Calculated properties

We ran r2SCAN on HfO2 (polar orthorhombic, No. 29) doped with Y and Ta on 6.25% and 6.25% of the cation sites respectively ((001) thin film, in-plane biaxial strain 0%, one Hf28Y2Ta2O64 quasirandom supercell, homogeneous ferroelectric switching with the path passing through the tetragonal polymorph) (remark: not checked against measurements) and found that its ferroelectric switching energy barrier is 70.5 meV per formula unit, its relative energy of the reversed state (initial state = 0, dopants not redistributed) is -3.7 meV per formula unit and its half the switched polarization along c is 51.2 μC/cm2. We ran r²SCAN-D4/SMD//B3LYP-D4 with 12 explicit outer waters on [Co(C2H3O2)(H2O)5]²⁺(aq) ⇌ [Co(C2H3O2)(OH)(H2O)4]⁺(aq) + H⁺(aq) (ligand, in any protonation state: acetate) (remark: the same calculation in ωB97M-V/SMD missed its lab check; the method's mean absolute error on like measurements is 2.6 log units) and found that its pKa value at 25 °C is -0.4. We ran HSE06 ΔSCF on a Ga atom (bonded to 3 N at 1.95 to 1.97 Å; 1.7 Å from the defect's centre; 0.6 Å into the Al0.25Ga0.75N from the interface at the metal face (0001) of Al0.25Ga0.75N) at an N vacancy (charge +1; 1.2 Å into the amorphous Si3N4 from the interface at the metal face (0001) of Al0.25Ga0.75N) in a stack of Si3N4/Al0.25Ga0.75N (polar faces) (remark: atoms' shifts narrowly missed their lab check; one small model of the interface) and found that its Ga 2p core-level shift relative to the same atom in the defect-free structure is 0.74 eV. We ran HSE06 on an O–F defect pair (O_i–F_i) in zincblende Si0.5Ge0.5 (an ordered alloy, charge 0, spin 1/2, about Cs symmetry, nucleus: Si with 4 Ge at 2.39 to 2.40 Å, 5.95 Å from the atom with the most spin) (remark: this charge is never the stable one; sensitive to the k-mesh) and found that its spin density integrated over the atom's Voronoi cell is 0.022 electrons, its s-orbital spin population in the atom's PAW sphere is 0.002 electrons, its l = 1 component of the spin population in the atom's PAW sphere is 0.007 electrons and its d contribution to the site's PAW-sphere spin magnetisation is 0.001 electrons. When a Se dopant on an O site (SeO) in YAG (yttrium aluminium garnet) [Ia-3d] (Δμi = 0 for all elements, relative to the elemental phases) is calculated with rev-vdW-DF2 with HSE06 band edges (remark: not checked against measurements), the formation energy with the Fermi level at midgap is 7.04 eV and the stable charge state q at midgap EF is 0.00 e. We ran PBEsol on HSE06 geometries on Ge on Al's site next to Y on Al's site in wurtzite AlN [P63mc] (charge 0, spin 1/2, about C1 symmetry, nucleus: Ge with 4 N at 1.91 to 1.96 Å, part of the defect and with the most spin) (remark: this charge is never the stable one; the isotropic part lacks core polarization) and found that its ⁷³Ge Fermi contact hyperfine interaction is -282 MHz and its ⁷³Ge anisotropic hf coupling A_aniso (A∥ = A_iso + 2A_aniso) is -7.92 MHz. We ran rev-vdW-DF2 on HCOOH adsorbed on Ir(100) (remark: this method missed its lab check) and found that its E_ads (negative if bound) is -0.85 eV and its formation energy relative to H2O(g), CH4(g) and H2(g) is 1.12 eV. When the gas-phase ligand exchange Ti(N(CH3)2)3Cp + SiH2Cl2 → Ti(N(CH3)2)2CpCl + SiH2ClN(CH3)2 is calculated with PBE0-D3(BJ)//ωB97X-D3(BJ) (remark: not checked against measurements), the enthalpy of reaction at 298 K is -85.9 kJ/mol. We ran r²SCAN+rVV10 on a single Pt adatom on bare NiAl(110) (remark: this method missed its lab check on barriers) and found that its adatom migration barrier for hopping in the most favorable direction is 0.549 eV. When wurtzite AlN with Ga on 4.17% of the cation sites and Gd on 4.17% of the cation sites (stress-free, one quasi-random Al44Ga2Gd2N48 cell) is calculated with PBEsol (remark: the same calculation in r2SCAN+rVV10 missed its lab check), the ε∞ (E ⊥ c) is 4.79 and the optical dielectric constant along the c-axis is 4.98. When C_Si–H complex near the SiO2/4H-SiC(11-20) interface (d = 2.3 Å into 4H-SiC from interface 1) is calculated with HSE06 (remark: one site in one model), the integrated spin density in charge state -1 is 0.00 Bohr magnetons. When a Cl atom (bonded to W, and to Si of the surface; one of 3 alike) of intact adsorbed WCl5 on clean Si-Co-Si trilayer-terminated CoSi2(111) (surface coverage 0.91 nm⁻²) is calculated with PBEsol ΔSCF on r²SCAN+rVV10 geometries (remark: not checked against measurements; may be in another magnetic state; at best metastable, as a reacted form is lower), the Cl 2p3/2 binding energy shift relative to Cl bonded to H in gas-phase HCl (work function of the adsorbate-free surface added) is -3.29 eV. When the band of the symmetric B-H stretch of BH2 bonded to Ge (one mode per cell) at the reacting site after the step BH3(g) → BH2* + H* (at two bonded surface atoms (bare Ge and bare Ge)) on otherwise H-covered Ge(110) (1.4 nm² cell) is calculated with rev-vdW-DF2 (remark: the product may have lower forms), the mean bond length ⟨r⟩ of the stretching bonds is 1.199 Å. When F on O's site next to interstitial H in α-SnO [P4/nmm] (charge +2, C1 symmetry, atom: the defect's F, with 4 Sn, 4 O and 1 H as neighbours) is calculated with r2SCAN, the on-site IFC along the stiffest principal axis (rest of the lattice fixed) is 7.46 eV/Å², the self-force constant along the middle principal axis with the rest of the lattice frozen is 3.51 eV/Å² and the on-site force constant along the softest direction (all other atoms fixed) is 1.58 eV/Å². We ran LAK on r²SCAN geometries on Zn2SnO4 (P4122) doped with In on 3.12% of the Zn sites (7.7×10²⁰ cm⁻³) (charge-neutral periodic doping, site bonded to 6 oxygen atoms, cell fixed to the undoped r2SCAN lattice, dopant site symmetry 2, no spin-orbit interaction) (remark: the same calculation in HSE06 missed its lab check; another form is close in energy, and other methods may prefer it) and found that its computed electron-induced band gap change in the pristine host (jellium model, equal carrier density) is -0.004 eV, its blue shift of the absorption edge of the undoped host at the same electron concentration in jellium is 0.940 eV, its m*e,opt of the undoped host at matched carrier density with jellium compensation is 0.399 m0 and its unscreened plasma energy ħω_p of the undoped host at the same electron density in jellium is 1.63 eV. We ran r²SCAN ΔSCF on a metal with a share of the trapped electrons at an O vacancy holding one H (charge -1; with two electrons trapped on metals) in amorphous InGaZnO4 (remark: not checked against measurements; a learned potential made the glass; some sites may ionize in a larger cell; some sites aren't minima in HSE06; some sites include a lasting rearrangement of the glass; most sites are probably less stable than at charge +1) and found that its dispersion (1 s.d.) of gallium 2p core-level shifts among the 36 such sites occupied by gallium is 0.27 eV.